Calculated properties

MgNbRhIr (F-43m, #216) by DFT (r2SCAN) => mean atoms-in-molecules (AIM) charge on Mg 1.61 e, mean atoms-in-molecules (AIM) charge on Nb 1.42 e, mean atoms-in-molecules (AIM) charge on Rh -1.15 e, mean atoms-in-molecules (AIM) charge on Ir -1.87 e
Mg8Ni2Rh (C2/m, #12) by DFT (r2SCAN) => mean atoms-in-molecules (AIM) charge on Mg 1.42 e, mean atoms-in-molecules (AIM) charge on Ni -3.48 e, mean atoms-in-molecules (AIM) charge on Rh -4.43 e
K3Nb3O6(BO3)2 (P31m, #157) by DFT (r2SCAN) => mean atoms-in-molecules (AIM) charge on K 0.87 e, mean atoms-in-molecules (AIM) charge on Nb 2.92 e, mean atoms-in-molecules (AIM) charge on B 2.41 e, mean atoms-in-molecules (AIM) charge on O -1.35 e
Ta2RhAu (I4/mmm, #139) by DFT (r2SCAN) => mean atoms-in-molecules (AIM) charge on Ta 1.02 e, mean atoms-in-molecules (AIM) charge on Rh -0.84 e, mean atoms-in-molecules (AIM) charge on Au -1.20 e
FeGeAsO (Pmc21, #26) by DFT (r2SCAN) => mean atoms-in-molecules (AIM) charge on Fe 1.21 e, mean atoms-in-molecules (AIM) charge on Ge 0.68 e, mean atoms-in-molecules (AIM) charge on As -0.65 e, mean atoms-in-molecules (AIM) charge on O -1.25 e
AgZn4Ga (F-43m, #216) by DFT (r2SCAN) => mean atoms-in-molecules (AIM) charge on Ag -0.15 e, mean atoms-in-molecules (AIM) charge on Zn 0.03 e, mean atoms-in-molecules (AIM) charge on Ga 0.04 e
Zn3Al5 (P4/mmm, #123) by DFT (r2SCAN) => mean atoms-in-molecules (AIM) charge on Zn -0.18 e, mean atoms-in-molecules (AIM) charge on Al 0.11 e
SrPb2PtO6 (P21/c, #14) by DFT (r2SCAN) => mean atoms-in-molecules (AIM) charge on Sr 1.63 e, mean atoms-in-molecules (AIM) charge on Pb 1.55 e, mean atoms-in-molecules (AIM) charge on Pt 1.74 e, mean atoms-in-molecules (AIM) charge on O -1.08 e
C12H14Br2N2Zn (C2/c, #15) by r2SCAN+rVV10 => mean atoms-in-molecules (AIM) charge on N -1.22 e, mean atoms-in-molecules (AIM) charge on H 0.17 e, mean atoms-in-molecules (AIM) charge on Zn 1.10 e, mean atoms-in-molecules (AIM) charge on C 0.02 e, mean atoms-in-molecules (AIM) charge on Br -0.64 e
Sr2Ni4InAs3 (P-4m2) by DFT (r2SCAN) => mean atoms-in-molecules (AIM) charge on Sr 1.36 e, mean atoms-in-molecules (AIM) charge on Ni -0.18 e, mean atoms-in-molecules (AIM) charge on In 0.23 e, mean atoms-in-molecules (AIM) charge on As -0.74 e
Rb2Pb2PaS6 (C2/m, #12) by r2SCAN+rVV10 => mean atoms-in-molecules (AIM) charge on Rb 0.83 e, mean atoms-in-molecules (AIM) charge on Pb 1.11 e, mean atoms-in-molecules (AIM) charge on Pa 2.34 e, mean atoms-in-molecules (AIM) charge on S -1.04 e
Li2MgHfO4 (I-4m2, #119) by DFT (r2SCAN) => mean atoms-in-molecules (AIM) charge on Li 0.90 e, mean atoms-in-molecules (AIM) charge on Mg 1.75 e, mean atoms-in-molecules (AIM) charge on Hf 2.66 e, mean atoms-in-molecules (AIM) charge on O -1.55 e
Ni3(SeO3)3·H2O (P-1, #2) by r2SCAN+U => mean atoms-in-molecules (AIM) charge on Ni 1.39 e, mean atoms-in-molecules (AIM) charge on H 0.65 e, mean atoms-in-molecules (AIM) charge on Se 2.05 e, mean atoms-in-molecules (AIM) charge on O -1.16 e
Ba2PdF6 (Cmce, #64) by DFT (r2SCAN) => mean atoms-in-molecules (AIM) charge on Ba 1.74 e, mean atoms-in-molecules (AIM) charge on Pd 1.13 e, mean atoms-in-molecules (AIM) charge on F -0.77 e
V5Ni4Pt (P4/mmm, #123) by DFT (r2SCAN) => mean atoms-in-molecules (AIM) charge on V 0.88 e, mean atoms-in-molecules (AIM) charge on Ni -0.84 e, mean atoms-in-molecules (AIM) charge on Pt -1.03 e
BaSc2Bi2O (P4/mmm, #123) by r2SCAN+rVV10 => mean atoms-in-molecules (AIM) charge on Ba 1.32 e, mean atoms-in-molecules (AIM) charge on Sc 1.64 e, mean atoms-in-molecules (AIM) charge on Bi -1.56 e, mean atoms-in-molecules (AIM) charge on O -1.46 e
Hf3Au4Al2 (C2/m, #12) by DFT (r2SCAN) => mean atoms-in-molecules (AIM) charge on Hf 1.49 e, mean atoms-in-molecules (AIM) charge on Au -1.85 e, mean atoms-in-molecules (AIM) charge on Al 1.46 e
Y4RhIn (F-43m) by DFT (r2SCAN) => mean atoms-in-molecules (AIM) charge on Y 1.15 e, mean atoms-in-molecules (AIM) charge on Rh -2.78 e, mean atoms-in-molecules (AIM) charge on In -1.71 e
RbVSe2 (Fddd, #70) by r2SCAN+rVV10 => mean atoms-in-molecules (AIM) charge on Rb 0.82 e, mean atoms-in-molecules (AIM) charge on V 1.27 e, mean atoms-in-molecules (AIM) charge on Se -1.05 e
MnAlTe4 (P2/m, #10) by r2SCAN+rVV10 => mean atoms-in-molecules (AIM) charge on Mn 0.84 e, mean atoms-in-molecules (AIM) charge on Al 1.94 e, mean atoms-in-molecules (AIM) charge on Te -0.69 e
Mg2NbN3 (Cmc21, #36) by DFT (r2SCAN) => mean atoms-in-molecules (AIM) charge on Mg 1.71 e, mean atoms-in-molecules (AIM) charge on Nb 2.33 e, mean atoms-in-molecules (AIM) charge on N -1.92 e
Sr2Ti2O5 (C2/m) by r2SCAN+U => mean atoms-in-molecules (AIM) charge on Sr 1.57 e, mean atoms-in-molecules (AIM) charge on Ti 1.91 e, mean atoms-in-molecules (AIM) charge on O -1.39 e
SrPd2In4 (Pnma, #62) by DFT (r2SCAN) => mean atoms-in-molecules (AIM) charge on Sr 1.32 e, mean atoms-in-molecules (AIM) charge on Pd -0.98 e, mean atoms-in-molecules (AIM) charge on In 0.16 e
K3Sc3TiS8 (R-3m) by DFT (r2SCAN) => mean atoms-in-molecules (AIM) charge on K 0.82 e, mean atoms-in-molecules (AIM) charge on Sc 1.89 e, mean atoms-in-molecules (AIM) charge on Ti 1.93 e, mean atoms-in-molecules (AIM) charge on S -1.25 e